## Si(110):F (1 F per top Si), etch step (*Si)(*SiF)2SiF + HF(g) → (*Si)(*SiF)SiF2 + *SiHF (HF breaking the Si-Si chain bond), periodic slab with a lateral area of 1.25 nm²
HSE06-D3(BJ)//r²SCAN+rVV10 with a ωB97M-V cluster correction results
remark: r2SCAN+rVV10 missed its lab check on barriers
activation barrier (from the adsorbed state): 2.17 eV
transition-state energy (relative to the separated reactants): 1.95 eV
reverse barrier: 2.28 eV
overall barrier (largest rise from any state to a later one): 2.17 eV

## α-cristobalite SiO2(101) with single silanols (one OH per surface Si) at 4.9 per nm², reaction O-SiH2(NHtBu)* + H2O → O-SiH2(OH)* + tBuNH2 (co-reactant's ligand exchange; following O-H* + SiH2(NHtBu)2 → O-SiH2(NHtBu)* + tBuNH2; the grafted Si is bonded to one O of the surface), 1.63 nm² slab cell
RPBE//r²SCAN+rVV10 results
remark: r2SCAN+rVV10 missed its lab check on barriers; the saddle covers only part of the step
activation barrier (from the adsorbed state): 0.74 eV
transition-state energy (relative to the separated reactants): 0.38 eV
reverse barrier (from the adsorbed products): 1.34 eV
overall barrier (largest rise from any state to a later one, desorption included): 0.74 eV